DFT results

Q: What does HSE06 give for Co substituting for Si in reidite (ZrSiO4) in I41/a (1 in 4)?
A: The unit-cell edge length a is 4.778 Å, the cell length c is 10.49 Å, the mean distance between the dopant and its 4 nearest neighbours is 1.781 Å and the relative change in volume per atom is 2.073 %.

Q: What does SevenNet-l3i5 (machine-learned potential) give for KMgRbSnTe$_{4}$ in #23?
A: The volume is 36.8 Å³/atom.